With r2SCAN+rVV10, we obtain for La5AsS4 (space group I4/mmm) an interband imaginary permittivity ε″ at 3 eV of 3.5 and an interband imaginary permittivity ε″ at 5 eV of 5.1.
Calculations on tetragonal Co₄Al (space group I4/m) with DFT (r2SCAN) yield an interband imaginary permittivity ε″ at 0.5 eV of 49, an interband imaginary permittivity ε″ at 0.75 eV of 33, an interband imaginary permittivity ε″ at 1 eV of 26, an interband imaginary permittivity ε″ at 1.25 eV of 25, an interband imaginary permittivity ε″ at 1.5 eV of 23 and an interband imaginary permittivity ε″ at 2 eV of 16.
With DFT (r2SCAN), we obtain for hexagonal LaPdP (space group P6₃/mmc) an interband imaginary permittivity ε″ at 3 eV of 11 and an interband imaginary permittivity ε″ at 5 eV of 8.4.
With DFT (r2SCAN), we obtain for orthorhombic V₉Cu (space group Cmmm) an interband imaginary permittivity ε″ at 0.5 eV of 100, an interband imaginary permittivity ε″ at 0.75 eV of 39, an interband imaginary permittivity ε″ at 1 eV of 29, an interband imaginary permittivity ε″ at 1.25 eV of 23, an interband imaginary permittivity ε″ at 1.5 eV of 19 and an interband imaginary permittivity ε″ at 2 eV of 20.